Compound & System & Method & Remark & Result \\
\hline
amorphous In-Zn-O with In:Zn = 1:5 & Zn atom (neighbours O at 1.92, 1.95, 1.97 and 2.13 Å; nearest metal Zn at 2.94 Å; 2.45 Å from the defect) at interstitial H (charge +1; as a hydroxyl; nearest metals Zn at 2.4 Å, Zn at 2.4 Å, Zn at 2.5 Å, Zn at 2.8 Å and Zn at 2.8 Å) & r2SCAN ΔSCF & not checked against measurements; a learned potential made the glass; without the cell's charged background, about 0.2 eV higher per unit of positive charge & core-level Zn 2p binding-energy shift (relative to its element's mean in the defect-free film) -0.13 eV \\
a-In–Ga–Zn–O with cation ratio In:Ga:Zn = 1:3:6 & Zn atom (with a share of the trapped electrons; neighbours O at 1.95, 2.06 and 2.10 Å; nearest metal Zn at 2.42 Å; 2.85 Å from the defect) at interstitial H (charge -1; as a hydroxyl; nearest metals Zn at 2.6 Å, Zn at 2.7 Å, Zn at 2.9 Å, Ga at 3.0 Å and In at 3.2 Å) & r2SCAN ΔSCF & not checked against measurements; a learned potential made the glass; it may ionize in a larger cell; metals trap two of the electrons, and in HSE06 such forms are almost never as stable as charge +1; without the cell's charged background, about 0.2 eV higher per unit of positive charge & core-level Zn 2p binding-energy shift (relative to its element's mean in the defect-free film) -0.15 eV \\
amorphous HfO2 on amorphous In3GaZn2O8 & Zn atom (bonded to 5 O at 1.97 to 2.08 Å; bonded to the added O; 0.4 Å into the amorphous In3GaZn2O8 from the interface) at interstitial O (charge -2; 0.8 Å into the amorphous In3GaZn2O8 from the interface) in a stack & HSE06 ΔSCF & atoms' shifts narrowly missed their lab check; one small model of the interface; includes a wider rearrangement of the stack & core-level Zn 2p binding-energy shift (relative to the mean line inside the amorphous In3GaZn2O8 without the defect) -0.63 eV \\
amorphous Ga-Zn-O with Ga:Zn = 1:1 & Zn atom (neighbours O at 1.89, 1.92, 2.06 and 2.48 Å; nearest metal Ga at 2.90 Å; 3.07 Å from the defect) at an O vacancy (charge +2; the missing O was bonded to 1 Ga and 3 Zn; nearest metals Ga at 2.2 Å, Zn at 2.7 Å, Zn at 2.8 Å, Zn at 2.8 Å and Zn at 3.1 Å) & HSE06 ΔSCF on r2SCAN geometries & not checked against measurements; a learned potential made the glass; includes a lasting rearrangement of the glass; without the cell's charged background, about 0.2 eV higher per unit of positive charge & core-level Zn 2p binding-energy shift (relative to its element's mean in the defect-free film) 0.68 eV \\